Calculated properties

- trinickel silicide (Pm-3m, #221), Br interstitial defect, Br pushes one Si aside and takes its lattice position, HBr/H2 atmosphere at 1 bar of each gas, barring compound formation: RPBE on rescaled r2SCAN geometries (remark: not checked against measurements; the small cell strains the interstitial, raising its energy) log10 of the equilibrium concentration of dissolved Br in atoms per host atom at 100 °C -108.2, log10 of the equilibrium concentration of dissolved Br in atoms per host atom at 400 °C -61.8, log10 of the equilibrium concentration of dissolved Br in atoms per host atom at 800 °C -40.2